Calculated properties

| crystal | system | functional | remark | result |
|---|---|---|---|---|
| O adatom on clean GaP(110) | θ = 0.80 nm⁻² | r²SCAN+rVV10 | a bond of the surface opens | deformation energy of the surface 1.10 eV; interaction energy of the deformed adsorbate and surface -5.84 eV; nonlocal dispersion term of the adsorption energy -0.08 eV; zero-point energy change on adsorption 0.08 eV; highest harmonic wavenumber of the adsorbate 918 cm-1 |
| CoCp(CO)2 adsorbed on β-Si3N4(0001) with 6.0 NH2 and 6.0 NH per nm² | molecular adsorbate, areal density 0.67 nm⁻² | r²SCAN+rVV10 | - | deformation energy of the surface 0.02 eV; deformation energy of the adsorbate 0.00 eV; interaction energy of the deformed adsorbate and surface -0.59 eV; nonlocal dispersion term of the adsorption energy -0.36 eV |
| AlCl3 adsorbed on bare bixbyite Y2O3(111) | coverage 0.52 per nm², intact | r²SCAN+rVV10 | at best metastable, as a reacted form is lower in r2SCAN+rVV10 | deformation energy of the surface 0.69 eV; deformation energy of the adsorbate 1.03 eV; interaction energy of the deformed adsorbate and surface -5.81 eV; nonlocal dispersion term of the adsorption energy -0.34 eV; zero-point energy change on adsorption 0.04 eV; highest harmonic wavenumber of the adsorbate 780 cm-1 |
| InCp adsorbed on amorphous InGaZnO4 with 6.9 OH per nm² | coverage 0.86 per nm², intact | r²SCAN+rVV10 | partly dissociated, with a bond stretched by over 18%; one small patch, and a learned potential made the glass; the surface is metastable, as it has a lower form | deformation energy of the surface 1.52 eV; deformation energy of the adsorbate 1.44 eV; interaction energy of the deformed adsorbate and surface -3.99 eV; nonlocal dispersion term of the adsorption energy -0.54 eV |
| AlCl3 on a suspended single layer of WSe2 | molecular adsorbate, areal density 0.66 nm⁻² | r²SCAN+rVV10 | - | deformation energy of the surface 0.02 eV; deformation energy of the adsorbate 0.28 eV; interaction energy of the deformed adsorbate and surface -1.06 eV; nonlocal dispersion term of the adsorption energy -0.36 eV; zero-point energy change on adsorption 0.02 eV; highest harmonic wavenumber of the adsorbate 570 cm-1 |
| SiHCl3 adsorbed on Si(100)-(2×1), with one NH2 and one H on each dimer, and every NH2 on the same side of the row | coverage 0.85 per nm², intact | r²SCAN+rVV10 | distant slab atoms move, so it may depend on the cell's size | deformation energy of the surface 0.25 eV; deformation energy of the adsorbate 1.03 eV; interaction energy of the deformed adsorbate and surface -1.74 eV; nonlocal dispersion term of the adsorption energy -0.30 eV; zero-point energy change on adsorption 0.02 eV; highest harmonic wavenumber of the adsorbate 2158 cm-1 |
| SiH2(NHtBu)2 adsorbed on hydroxylated α-Al2O3(0001), with 15.3 bridging OH per nm² | molecular adsorbate, areal density 0.73 nm⁻² | r²SCAN+rVV10 | - | deformation energy of the surface 0.06 eV; deformation energy of the adsorbate 0.17 eV; interaction energy of the deformed adsorbate and surface -1.21 eV; nonlocal dispersion term of the adsorption energy -0.61 eV |
| SF4 adsorbed on the clean Co(0001) surface | molecular adsorbate, areal density 1.19 nm⁻² | r²SCAN+rVV10 | at best metastable, as a reacted form is lower in r2SCAN+rVV10 | deformation energy of the surface 0.07 eV; deformation energy of the adsorbate 0.66 eV; interaction energy of the deformed adsorbate and surface -1.70 eV; nonlocal dispersion term of the adsorption energy -0.38 eV; zero-point energy change on adsorption -0.02 eV; highest harmonic wavenumber of the adsorbate 681 cm-1 |
| NH3 adsorption complex on OH-covered amorphous Ta2O5, with 4.7 OH groups/nm² | molecular adsorbate, areal density 0.79 nm⁻² | r²SCAN+rVV10 | one small patch, and a learned potential made the glass; the surface is metastable, as it has a lower form | deformation energy of the surface 0.29 eV; deformation energy of the adsorbate 0.01 eV; interaction energy of the deformed adsorbate and surface -1.42 eV; nonlocal dispersion term of the adsorption energy -0.14 eV; zero-point energy change on adsorption 0.12 eV; highest harmonic wavenumber of the adsorbate 3588 cm-1 |
| C2H4 adsorbed on the clean W(110) surface | molecular adsorbate, areal density 0.88 nm⁻² | r²SCAN+rVV10 | - | deformation energy of the surface 0.13 eV; deformation energy of the adsorbate 2.52 eV; interaction energy of the deformed adsorbate and surface -4.87 eV; nonlocal dispersion term of the adsorption energy -0.33 eV; zero-point energy change on adsorption -0.04 eV; highest harmonic wavenumber of the adsorbate 3070 cm-1 |
| HfCp2Cl2 adsorbed on 4H-SiC(0001), with one OH on each top Si atom | molecular adsorbate, areal density 1.02 nm⁻² | r²SCAN+rVV10 | an idealized termination | deformation energy of the surface 0.05 eV; deformation energy of the adsorbate 0.01 eV; interaction energy of the deformed adsorbate and surface -0.72 eV; nonlocal dispersion term of the adsorption energy -0.50 eV |
| 1,2,4-triazole adsorbed on α-cristobalite SiO2(101) with 2.4 OSiMe3 and 2.4 OH per nm² | molecular adsorbate, areal density 0.61 nm⁻² | r²SCAN+rVV10 | distant slab atoms move, so it may depend on the cell's size; one of several forms of this termination | deformation energy of the surface 0.24 eV; deformation energy of the adsorbate 0.02 eV; interaction energy of the deformed adsorbate and surface -1.16 eV; nonlocal dispersion term of the adsorption energy -0.33 eV |
| NO adsorbed on bare anatase TiO2(101) | coverage 0.86 per nm², intact | r²SCAN+rVV10 | - | deformation energy of the surface 0.04 eV; deformation energy of the adsorbate 0.00 eV; interaction energy of the deformed adsorbate and surface -0.51 eV; nonlocal dispersion term of the adsorption energy -0.13 eV; zero-point energy change on adsorption 0.04 eV; highest harmonic wavenumber of the adsorbate 1975 cm-1 |
| TMA on the clean Cu(110) surface | molecular adsorbate, areal density 0.93 nm⁻² | r²SCAN+rVV10 | - | deformation energy of the surface 0.11 eV; deformation energy of the adsorbate 1.38 eV; interaction energy of the deformed adsorbate and surface -3.37 eV; nonlocal dispersion term of the adsorption energy -0.53 eV |
| BMe3 adsorbed on bare Rh(111) | coverage 1.01 per nm², intact | r²SCAN+rVV10 | - | deformation energy of the surface 0.18 eV; deformation energy of the adsorbate 1.11 eV; interaction energy of the deformed adsorbate and surface -2.33 eV; nonlocal dispersion term of the adsorption energy -0.59 eV |
| WCl5 adsorbed on TiN(111), with a full layer of O in the places of the next N, and H on one O in three | coverage 1.08 per nm², intact | r²SCAN+rVV10 | an idealized termination | deformation energy of the surface 0.16 eV; deformation energy of the adsorbate 0.30 eV; interaction energy of the deformed adsorbate and surface -1.81 eV; nonlocal dispersion term of the adsorption energy -0.51 eV; zero-point energy change on adsorption 0.01 eV; highest harmonic wavenumber of the adsorbate 423 cm-1 |
| atomic Cl adsorbed on Si0.5Ge0.5(100)-(2×1), with one Cl on each dimer atom | coverage 0.82 per nm² | r²SCAN+rVV10 | distant slab atoms move, so it may depend on the cell's size; one random arrangement of the alloy; a bond of the surface opens | deformation energy of the surface 1.91 eV; interaction energy of the deformed adsorbate and surface -3.82 eV; nonlocal dispersion term of the adsorption energy -0.20 eV; zero-point energy change on adsorption 0.04 eV; highest harmonic wavenumber of the adsorbate 533 cm-1 |
| ZrCl4 adsorbed on the clean Pt(111) surface | molecular adsorbate, areal density 0.94 nm⁻² | r²SCAN+rVV10 | - | deformation energy of the surface 0.23 eV; deformation energy of the adsorbate 2.41 eV; interaction energy of the deformed adsorbate and surface -4.74 eV; nonlocal dispersion term of the adsorption energy -0.79 eV; zero-point energy change on adsorption 0.02 eV; highest harmonic wavenumber of the adsorbate 386 cm-1 |
| H2S on GaAs(100) (2×2) with As dimers each bearing a single H | molecular adsorbate, areal density 0.78 nm⁻² | r²SCAN+rVV10 | - | deformation energy of the surface 0.01 eV; deformation energy of the adsorbate 0.00 eV; interaction energy of the deformed adsorbate and surface -0.32 eV; nonlocal dispersion term of the adsorption energy -0.15 eV; zero-point energy change on adsorption 0.03 eV; highest harmonic wavenumber of the adsorbate 2697 cm-1 |
| Ru(EtCp)2 adsorbed on AlN(0001), with NH2 on three in four of the top Al atoms and NH3 on the rest | coverage 1.00 per nm², intact | r²SCAN+rVV10 | the slab has an unscreened polarization field | deformation energy of the surface 0.01 eV; deformation energy of the adsorbate 0.04 eV; interaction energy of the deformed adsorbate and surface -0.73 eV; nonlocal dispersion term of the adsorption energy -0.58 eV |
| GeH4 on clean monoclinic ZrO2(-111) | molecular adsorbate, areal density 0.75 nm⁻² | r²SCAN+rVV10 | - | deformation energy of the surface 0.02 eV; deformation energy of the adsorbate 0.01 eV; interaction energy of the deformed adsorbate and surface -0.48 eV; nonlocal dispersion term of the adsorption energy -0.21 eV; zero-point energy change on adsorption 0.05 eV; highest harmonic wavenumber of the adsorbate 2199 cm-1 |
| HexSH adsorbed on Ru(0001), with a quarter layer of O in hcp hollows (2×2) | coverage 0.99 per nm², intact | r²SCAN+rVV10 | - | deformation energy of the surface 0.06 eV; deformation energy of the adsorbate 0.09 eV; interaction energy of the deformed adsorbate and surface -2.36 eV; nonlocal dispersion term of the adsorption energy -0.76 eV |
| tricarbonyl(2,3-dimethylbutadiene)ruthenium adsorbed on amorphous Si2N2O with 1.7 NH2, 3.4 OH and 3.4 NH per nm² | molecular adsorbate, areal density 0.85 nm⁻² | r²SCAN+rVV10 | one small patch, and a learned potential made the glass; the surface is metastable, as it has a lower form | deformation energy of the surface 0.05 eV; deformation energy of the adsorbate 0.05 eV; interaction energy of the deformed adsorbate and surface -0.92 eV; nonlocal dispersion term of the adsorption energy -0.54 eV |
| clean NiAl(110) with adsorbed NF3 | molecular adsorbate, areal density 1.08 nm⁻² | r²SCAN+rVV10 | at best metastable, as a reacted form is lower in r2SCAN+rVV10 | deformation energy of the surface 0.00 eV; deformation energy of the adsorbate 0.00 eV; interaction energy of the deformed adsorbate and surface -0.17 eV; nonlocal dispersion term of the adsorption energy -0.13 eV; zero-point energy change on adsorption 0.01 eV; highest harmonic wavenumber of the adsorbate 1036 cm-1 |